DFT results

Compound & System & Functional & Remark & Result \\
\hline
cubic BN (F-43m) with a 3.12% Zn fraction on the B sublattice (2.7×10²¹ cm⁻³) & without spin-orbit coupling, periodic arrangement of neutral dopant atoms, undoped bulk r2SCAN cell dimensions & HSE06 on r2SCAN geometries & not checked against measurements; its carriers are neither clearly free nor bound; the valence band edge is ill-defined & theoretical average minority-spin in-gap impurity band energy relative to the VBM 0.46 eV; theoretical bottom of the in-gap minority-spin impurity band, measured from the valence band maximum 0.33 eV; theoretical minority-spin in-gap impurity band maximum above the valence band edge 0.68 eV; occupancy of the minority-spin in-gap impurity band 52 %; Zn character of the minority-spin in-gap impurity band 17 %; total projected weight on Zn's neighbors of the in-gap impurity states in the minority spin channel 39 % \\
2H-phase MoTe$_2$ (P63/mmc) with 1% P-for-Te substitution (dopant concentration 2.6×10²⁰ cm⁻³) & layered bulk, neutral dopants in a periodic supercell, undoped r2SCAN+rVV10 lattice parameters, without SOC & r2SCAN on r2SCAN+rVV10 geometries & not checked against measurements; the valence band edge is ill-defined & theoretical average minority-spin in-gap impurity band energy relative to the VBM 0.27 eV; theoretical bottom of the in-gap minority-spin impurity band, measured from the valence band maximum 0.25 eV; theoretical minority-spin in-gap impurity band maximum above the valence band edge 0.28 eV; occupancy of the minority-spin in-gap impurity band 1 %; P character of the minority-spin in-gap impurity band 16 %; total projected weight on P's neighbors of the in-gap impurity states in the minority spin channel 19 % \\